crystal, symmetry, case, functional, largest lasting magnetic moment of any d shell in the paramagnetic regime [μB], largest equal-time local magnetic moment of any d shell [μB]
L12 GaFe₃, Pm3̄m, -, PBEsol+DMFT, 1.782, 2.325
TiMn₂S₄(110) slab, C2/m, 9.4 Å film, PBEsol+DMFT, 3.816, 3.951
AlCr₃Mn₂Se₈, R3̄m, -, PBEsol+DMFT, 4.771, 4.797
Co₄CaP₂, P4₂/mnm, -, PBEsol+DMFT, 0.223, 1.422